Simulation summary

Formula  Space group  Case  Method  Remark  Work function [eV]
Y4AuAl3  P4/mmm  (110) surface, 10.1 Å film  TM  -  3.5
Y3Al  Pm-3m, #221  (111) surface, slab thickness = 8.2 Å  r²SCAN+rVV10  -  3.6
MgZrPtPd  F-43m, #216  (110) surface, slab thickness = 9.2 Å  DFT (PBEsol)  -  4.0
ordered ZrSe0.5Te1.5  -  substitutional Sb impurity at the Zr site (Sb_Zr) (next to 6 Te) in a sheet, substitution level 1/12  r2SCAN meta-GGA  -  5.4
MgSc6Cu5  Cmmm, #65  (010) surface, slab thickness = 6.9 Å  HSE06 hybrid DFT  -  3.5
CrCo  Pmma, #51  (001) surface, slab thickness = 17.2 Å  DFT-LDA  -  4.7
MgInSnBi  -  (110)-oriented film, slab thickness of about 7 Å, surface indexed in the ordered cell  optB86b-vdW  -  4.2
Au3Cu  I4/mmm, #139  (100) surface, slab thickness = 7.9 Å  r2SCAN meta-GGA  -  4.9
IrRh3  Pmmm, #47  (110) surface, slab thickness = 10.9 Å  DFT-LDA  -  5.6
SrRuRhP2  I-4m2  (100) surface, 7.9 Å film  r²SCAN+SOC  -  4.2
Zr4AsN2S  P-6m2, #187  (11-20) surface, slab thickness = 5.1 Å  vdW-DF2  -  3.9
CoGe  Pnma  (100) surface, 5.4 Å film  r2SCAN meta-GGA  -  4.8
Ni2InSn2  -  (100) film, about 9 Å thick ({100} on the underlying tetragonal axes), with Si for the outermost Sn  HISS+SOC  -  4.8
Zr4Al  I4/m, #87  (001) surface, slab thickness = 6.4 Å  DFT (PBEsol)  -  3.7
SrScPd2Al  I-4m2, #119  (100) surface, slab thickness = 6.4 Å  HSE12s+SOC  -  3.5
Zr8Si  I4/mmm, #139  (001) surface, slab thickness = 4.2 Å  r2SCAN meta-GGA  -  3.7
SiSbSe3  -  neutral missing Sb atom (v_Sb) in a sheet, supercell size: 30 atoms  DFT (PBEsol)  doubtful  5.5
BaPtZn  P-6m2, #187  (11-20) surface, slab thickness = 8.8 Å  DFT (PBEsol)  -  2.9
Ta2NbAsP2  -  (010)-oriented film, t_film ≈ 15 Å, surface ∥ parent {10-10}_hex, W replacing the outermost Ta  DFT (PBEsol)  -  4.6
Ni5AsTe2  -  isolated sheet  r2SCAN meta-GGA  -  4.3
Ti2GaC MAX phase  -  (11-20) surface, slab thickness = 6.1 Å  AM05  -  2.7
Ta2VRu5  Pbam, #55  (100) surface, slab thickness = 5.3 Å  r²SCAN+SOC  -  4.2
HfMoGe  Pnma, #62  (001) surface, slab thickness = 8.3 Å  r²SCAN+D3(BJ)  -  4.4
SrAu3Sn2  C2/m, #12  (001) surface, slab thickness = 13.2 Å  HISS  -  3.6
V2Sn3Se10  C2/m, #12  isolated sheet, thickness 1 layer  DFT-LDA  -  5.7
ScIrGa2  -  (110) film, about 8 Å thick (on the ordered crystal's own axes), with Y for the outermost Sc  mBEEF  -  3.1
Ge3Si2C  P3m1  (11-20) surface, 5.6 Å film  DFT (PBEsol)  -  4.7
Hf2ZrNi  P4/mmm  (110) surface, 8.9 Å film  HSE12  -  3.6
PtPdTe3S  P3m1, #156  isolated sheet, thickness of 2 layers  rVV10  doubtful  4.7
V2Pt  I4/mmm, #139  (101) surface, slab thickness = 12.9 Å  AM05  -  4.1
Sc4PtCu2Al  R-3m, #166  (11-20) surface, slab thickness = 11.5 Å  SG4  -  3.6
Ru2Rh3Pt4  C2/m  (100) surface, 5.5 Å film  r²SCAN+SOC  -  5.0